| formula | space group | system | functional | remark | result |
|---|---|---|---|---|---|
| cubic Sn₃Bi₂ | Pn-3m | at p = 2 GPa | DFT (PBEsol) | - | a 7.093 Å; crystallographic density Dx 7.203 g/cm^3; average nearest-neighbor distance ⟨dNN⟩ 3.072 Å; shortest Bi–neighbor distance in the first coordination shell 3.072 Å; longest center-to-vertex distance in the Bi coordination polyhedron 3.072 Å; volumetric change -4.575 % |
| orthorhombic TiNbC₂ | Imma | - | DFT (PBEsol) | - | average DOS within approximately ±0.4 eV of the Fermi level 0.316 states/eV per atom; energy relative to the R-3m ordering 1.260 meV atom⁻¹ |
| Ga5P3As2 | Imm2 | - | r2SCAN meta-GGA | - | E_f -0.5 eV atom⁻¹ |
| monoclinic MoCrO₆ | Pm | - | r2SCAN+rVV10 | - | E_f -1.8 eV atom⁻¹ |
| monoclinic ordered Ge₀.₄Si₀.₆ | C2/m | (001)-plane biaxial strain: +2.4% | Tersoff (force field) | - | energy difference ΔE with respect to the unstrained lattice 11.45 meV atom⁻¹; average in-plane stress (tensile positive) 3.554 GPa |
| orthorhombic ordered Sn₀.₂₅Ge₀.₂₅Si₀.₅O₂ | Pmmm | (001)-plane biaxial strain: +2% | DFT (PBEsol) | - | a 2.927 Å; lattice parameter b 6.355 Å; cell parameter along the c axis 6.263 Å; crystallographic density Dx 5.352 g/cm^3; average nearest-neighbor distance ⟨dNN⟩ 1.858 Å; shortest Si–neighbor distance in the first coordination shell 1.780 Å |
| monoclinic Hf₂ZrMoN₄ | P2/m | - | r2SCAN+rVV10 | - | average DOS within approximately ±0.2 eV of the Fermi level 0.234 states/eV per atom |
| ordered AlSe₀.₅S₀.₅ | - | two-dimensional (2D) nanosheet | WC | - | conduction band minimum below the vacuum level 4.1 eV |
| NbWSe4 | - | sheet, +1% biaxial strain in its plane | r2SCAN meta-GGA | - | average DOS within approximately ±0.2 eV of the Fermi level 0.488 states/eV per atom |
| Ti3MoCN | Imm2 | +3% uniaxial strain along [010] | AM05 | - | average DOS within approximately ±0.2 eV of the Fermi level 0.461 states/eV per atom |
| hexagonal Ba₆GeN₂Te | P-6m2 | (0001)-plane biaxial strain: +1% | DFT (PBE) | - | cell volume per atom 35 Å³ per atom |
| orthorhombic IrWO₅ | Amm2 | (001)-plane biaxial strain: -0.8% | DFT (PBE) | - | average DOS within approximately ±0.2 eV of the Fermi level 0.246 states/eV per atom; maximum atom-resolved spin moment 0.000 μB; energy difference ΔE with respect to the unstrained lattice 3.249 meV atom⁻¹; average in-plane stress (tensile positive) -4.645 GPa |
| cubic AlCo | Pm-3m | constrained to the HfCo lattice | r2SCAN meta-GGA | - | magnetic moment 0.6 μB per atom |
| WMo₂S₄TeSe | - | two-dimensional (2D) nanosheet, isotropic in-plane strain of -3% | DFT (PBE) | doubtful | conduction band minimum below the vacuum level 3.4 eV |
| monoclinic GdGa₃O₆ | C2/m | - | DFT (PBE) | - | average Gd-site bond length (4 nearest neighbors) 2.283 Å |
| VAl3O6 | R3 | +1% biaxial strain in the (0001) plane | DFT (PBE) | - | perpendicular strain ε⊥ along the (0001) normal -0.625 % |
| layered α-lithium aluminate | - | (0001)-plane biaxial strain: -2.4% | HSE06 hybrid DFT | - | calculated energy gap 8.9 eV |
| HfZrTiN3 | Imm2 | - | vdW-DF-C09 | - | E_f -2.2 eV atom⁻¹ |
| trigonal HfMoN₂ | P-3m1 | (0001)-plane biaxial strain: +2% | DFT-LDA | - | perpendicular strain ε⊥ along the (0001) normal -1.081 % |
| rhombohedral GaAl₆N₇ | R3m | at p = 5 GPa | DFT (PBEsol) | - | volumetric change -2.354 % |
| MgVPCl | P4/mmm | -2.25% biaxial strain in the (001) plane | DFT (PBE) | - | a 3.641 Å; cell parameter along the c axis 5.144 Å; crystallographic density Dx 3.449 g/cm^3; average nearest-neighbor distance ⟨dNN⟩ 2.572 Å; shortest Cl–neighbor distance in the first coordination shell 2.572 Å; longest center-to-vertex distance in the Cl coordination polyhedron 2.575 Å |
| monoclinic Ga₆AlN₇ | C2/m | - | SevenNet-l3i5 (machine-learned potential) | - | cell volume per atom 10 Å³ per atom |
| tetragonal SrY₂Si₂ | P4mm | uniaxially strained by +1% along [001] | SevenNet-0 (machine-learned potential) | doubtful: it relaxed to a cell whose proportions differ from the given one's by over 8% | energy difference ΔE with respect to the unstrained lattice 0.377 meV atom⁻¹; stress along the uniaxial loading direction (positive for tension) 0.338 GPa |
| cubic LaSnAlTiO₆ | F-43m | uniaxially strained by -2.4% along [001] | DFT (PBEsol) | - | harmonic average of the effective mass of holes over crystal directions 0.559 m_e; energy difference ΔE with respect to the unstrained lattice 5.531 meV atom⁻¹; stress along the uniaxial loading direction (positive for tension) -6.549 GPa |